crystal; space group; case; functional; γ_surf [J/m²]
B20 RuGe(100) surface; -; -; r²SCAN; 1.77
cubic bismuth aluminum oxide (Bi12AlO20); I23, #197; (210) surface plane; r2SCAN+rVV10; 0.77